| Formula | Space group | System | Theory | Remark | Result |
|---|---|---|---|---|---|
| rhombohedral barium titanate | R3m, no. 160 | substitutional Sb impurity at the Ba site (Sb_Ba) | DD-RSH-CAM | this charge state isn't settled | nearest-neighbour Sb–O distance, charge state +3 1.92 Å; displacement of Sb from the lattice site in charge state +3 1.00 Å; nearest-neighbour Sb–O distance, charge state +1 2.10 Å; displacement of Sb from the lattice site in charge state +1 0.80 Å |
| zircon-type ZrSiO4 | - | substitutional Sb impurity at the Si site (Sb_Si) | r²SCAN | - | nearest-neighbour Sb–O distance, charge state 0 1.92 Å; displacement of Sb from the lattice site in charge state 0 0.38 Å; nearest-neighbour Sb–O distance, charge state -1 1.98 Å; displacement of Sb from the lattice site in charge state -1 0.53 Å |